Simulation summary

* Si2CGe (No. 115), at 2.5 GPa: r2SCAN+D3(BJ)-ATM density of states N(E) averaged over approximately E_F ± 0.2 eV 0.137 states/eV per atom
* YFe2Ga2C (P4/mmm), -3% biaxial strain in the (001) plane: r2SCAN meta-GGA density of states N(E) averaged over approximately E_F ± 0.2 eV 0.488 states/eV per atom, energy difference ΔE with respect to the unstrained lattice 33.69 meV atom⁻¹, average in-plane stress (tensile positive) -13.95 GPa